First-principles data

crystal & case & method & remark & result \\
\hline
gaseous Os(OH) & name: hydroxoosmium & ωB97X-D3(BJ) & - & R_Os–O 1.841 Å \\
the gas-phase dissociative ionization e⁻ + Mo(acac) → Mo + acac⁺ (rearranged) + 2 e⁻ & acac: acetylacetonato & r2SCAN-D4//ωB97X-D3(BJ) & not checked against measurements; a ground state's spin is unsure & 0 K thermochemical limit for the reaction 11.48 eV \\
process Si(NH$_{2}$)$_{4}$ + H$_{2}$O → NH$_{3}$ + Si(OH)(NH$_{2}$)$_{3}$ in the aqueous phase & 1 M undissociated species in pure water, implicit solvent only & r2SCAN-D4/SMD//B3LYP-D4 & checked against only a few measurements & reaction free energy at 25 °C -53.6 kJ mol⁻¹ \\
adsorbate-free Re(0001) & etch step XeF2(g) → F (on 1 Re) + XeF (on 3 Re) (XeF2 breaking its Xe-F bond), in-plane supercell area: 1.05 nm2 & r2SCAN+rVV10 & not checked against measurements; no saddle was found & activation energy from the initial state 0.00 eV \\